First-principles data

We ran hybrid DFT (HSE06) on N replacing S in zinc-blende ZnS in F-43m (remark: not converged with the cell's size; a charge may not be stable; a lower state may be missing; the host's gap may be too narrow; not checked against measurements) and found that its (2+/0) level relative to the valence band maximum is 0.10 eV and its (2+/0) level's depth below the conduction band minimum is 3.27 eV.